The F–Hf complex (F(O)–Hf(Y)) in C-type Y2O3 (charge -1, spin 1/2, on the Y site with 6 O at a mean 2.28 Å, about C1 symmetry, nucleus: Y with 6 O at 2.24 to 2.39 Å, 3.77 Å from the atom with the most spin) was studied in HSE06 (remark: hardly checked against measurements for such a metal; the orbital term is left out, and may be large; the isotropic part lacks core polarization), where its isotropic hyperfine constant a of yttrium-89 equals -26.8 MHz and its anisotropic ⁸⁹Y hyperfine parameter b (A∥ = a + 2b) equals -3.03 MHz.